When an In atom (bonded to 5 O and 1 H; to 6 O without the defect; 2.18 Å from the defect) at an O vacancy holding two H (charge +2; as one H on metal and a hydroxyl; the missing O was bonded to 3 In and 1 Zn; nearest metals In at 2.0 Å, In at 2.3 Å, In at 2.4 Å, Zn at 2.4 Å and Zn at 3.0 Å) in a-InGaZnO4 is calculated with LAK on r²SCAN geometries (remark: such values missed their lab check, which had only other elements; a learned potential made the glass), the ¹¹⁵In quadrupole coupling C_Q (eQV_zz/h) is 199 MHz.
We ran r2SCAN on an In atom (bonded to 6 O at 2.06 to 2.54 Å) in amorphous phase of In-Ga-Zn-O with 4:1:1 cation stoichiometry (melt-quench model no. 1, without defects) (remark: such values missed their lab check, which had only other elements; a learned potential made the glass) and found that its ¹¹⁵In quadrupole coupling C_Q (eQV_zz/h) is -206 MHz and its quadrupolar asymmetry parameter ηQ is 0.22.
When an In atom (bonded to 5 O and 1 H; to 5 O without the defect; 1.96 Å from the defect) at interstitial H (charge -1; as H on metal; nearest metals Zn at 1.7 Å, In at 2.0 Å, In at 2.8 Å, In at 3.0 Å and Zn at 3.1 Å) in amorphous phase of In-Ga-Zn-O with 5:1:6 cation stoichiometry is calculated with HSE06 on r²SCAN geometries (remark: such values missed their lab check, which had only other elements; a learned potential made the glass; usually not the lowest form at this charge), the ¹¹⁵In quadrupole coupling C_Q (eQV_zz/h) is 202 MHz.
We ran r2SCAN on an In atom (bonded to 5 O; 3.51 Å from the defect) at interstitial H (charge -1; as H on metal; nearest metals In at 1.7 Å, Zn at 2.4 Å, Zn at 2.4 Å, Zn at 2.5 Å and In at 2.8 Å) in amorphous phase of In-Ga-Zn-O with 3:1:2 cation stoichiometry (remark: such values missed their lab check, which had only other elements; a learned potential made the glass; usually not the lowest form at this charge) and found that its ¹¹⁵In quadrupole coupling C_Q (eQV_zz/h) is 245 MHz and its quadrupolar asymmetry parameter ηQ is 0.41.
We ran LAK on r²SCAN geometries on an In atom (neighbours O at 2.10, 2.11, 2.13, 2.14 and 2.28 Å; nearest metal Zn at 3.10 Å; 3.76 Å from the defect) at interstitial H (charge +1; as a hydroxyl; nearest metals Ga at 2.3 Å, Ga at 2.5 Å, Ga at 2.6 Å, In at 2.7 Å and In at 3.5 Å) in amorphous In-Ga-Zn oxide (In:Ga:Zn = 2:2:1) (remark: such values missed their lab check, which had only other elements; a learned potential made the glass; includes a lasting rearrangement of the glass; the sign means little, as η is near 1) and found that its ¹¹⁵In quadrupole coupling C_Q (eQV_zz/h) is -164 MHz and its quadrupolar asymmetry parameter ηQ is 0.96.
We ran HSE06 on r²SCAN geometries on an In atom (bonded to 5 O; to 6 O without the defect; 2.20 Å from the defect) at an O vacancy (charge 0; the missing O was bonded to 2 In and 1 Zn; nearest metals In at 1.7 Å, Zn at 2.0 Å, In at 2.2 Å, In at 3.1 Å and Zn at 3.8 Å) in amorphous In-Zn mixed oxide with a molar In-to-Zn ratio of 1:1 (remark: such values missed their lab check, which had only other elements; a learned potential made the glass) and found that its ¹¹⁵In quadrupole coupling C_Q (eQV_zz/h) is 272 MHz.
When an In atom (bonded to 6 O at 2.12 to 2.24 Å) in amorphous phase of In-Ga-Zn-O with 1:1:2 cation stoichiometry (melt-quench model no. 5, without defects) is calculated with HSE06 on r²SCAN geometries (remark: such values missed their lab check, which had only other elements; a learned potential made the glass), the ¹¹⁵In quadrupole coupling C_Q (eQV_zz/h) is 155 MHz.
We ran r2SCAN on an In atom (bonded to 5 O and 1 H; to 5 O without the defect; 1.98 Å from the defect) at an O vacancy holding one H (charge +1; as H on metal; the missing O was bonded to 4 In; nearest metals In at 2.2 Å, In at 2.3 Å, In at 2.5 Å, In at 2.7 Å and Zn at 2.9 Å) in amorphous In-Zn mixed oxide with a molar In-to-Zn ratio of 5:1 (remark: such values missed their lab check, which had only other elements; a learned potential made the glass; the sign means little, as η is near 1) and found that its ¹¹⁵In quadrupole coupling C_Q (eQV_zz/h) is 228 MHz and its quadrupolar asymmetry parameter ηQ is 0.98.
When an In atom (bonded to 6 O at 2.12 to 2.23 Å) in amorphous In-Ga mixed oxide with a molar In-to-Ga ratio of 3:1 (melt-quench model no. 1, without defects) is calculated with r²SCAN with semicore states (remark: such values missed their lab check, which had only other elements; a learned potential made the glass), the ¹¹⁵In quadrupole coupling C_Q (eQV_zz/h) is -23 MHz.
We ran LAK on r²SCAN geometries on an In atom (bonded to 5 O; 3.63 Å from the defect) at an O vacancy holding two H (charge 0; as two H on metals; the missing O was bonded to 1 In and 2 Ga; nearest metals Ga at 1.9 Å, Ga at 2.0 Å, In at 2.2 Å, In at 3.5 Å and Ga at 3.7 Å) in amorphous In-Ga mixed oxide with a molar In-to-Ga ratio of 1:1 (remark: such values missed their lab check, which had only other elements; a learned potential made the glass) and found that its ¹¹⁵In quadrupole coupling C_Q (eQV_zz/h) is -182 MHz.
We ran HSE06 on r²SCAN geometries on an In atom (bonded to 6 O at 2.10 to 2.45 Å) in amorphous In-Ga mixed oxide with a molar In-to-Ga ratio of 2:1 (melt-quench model no. 2, without defects) (remark: such values missed their lab check, which had only other elements; a learned potential made the glass) and found that its ¹¹⁵In quadrupole coupling C_Q (eQV_zz/h) is -180 MHz.
When an In atom (bonded to 4 O; 3.03 Å from the defect) at interstitial H (charge -1; as H on metal; nearest metals In at 1.7 Å, In at 2.0 Å, In at 3.0 Å, In at 3.1 Å and In at 3.1 Å) in a-In2O3 is calculated with r2SCAN (remark: such values missed their lab check, which had only other elements; a learned potential made the glass; usually not the lowest form at this charge; includes a lasting rearrangement of the glass), the ¹¹⁵In quadrupole coupling C_Q (eQV_zz/h) is -159 MHz and the quadrupolar asymmetry parameter ηQ is 0.23.
We ran LAK on r²SCAN geometries on an In atom (bonded to 6 O at 2.10 to 2.60 Å) in amorphous In-Ga-Zn oxide (In:Ga:Zn = 2:1:1) (defect-free, quenched sample 7) (remark: such values missed their lab check, which had only other elements; a learned potential made the glass) and found that its ¹¹⁵In quadrupole coupling C_Q (eQV_zz/h) is 148 MHz.
When an In atom (bonded to 6 O; 3.06 Å from the defect) at an O vacancy holding one H (charge -1; as H on metal; the missing O was bonded to 3 In; nearest metals In at 1.8 Å, In at 2.0 Å, In at 2.5 Å, Zn at 2.6 Å and In at 3.6 Å) in amorphous In-Ga-Zn oxide (In:Ga:Zn = 3:1:1) is calculated with HSE06 on r²SCAN geometries (remark: such values missed their lab check, which had only other elements; a learned potential made the glass; metals trap two of the electrons, and in HSE06 such forms are almost never as stable as charge +1), the ¹¹⁵In quadrupole coupling C_Q (eQV_zz/h) is 84 MHz.
We ran LAK on r²SCAN geometries on an In atom (bonded to 5 O at 2.05 to 2.28 Å) in amorphous phase of In-Ga-Zn-O with 1:2:1 cation stoichiometry (melt-quench model no. 4, without defects) (remark: such values missed their lab check, which had only other elements; a learned potential made the glass) and found that its ¹¹⁵In quadrupole coupling C_Q (eQV_zz/h) is -232 MHz.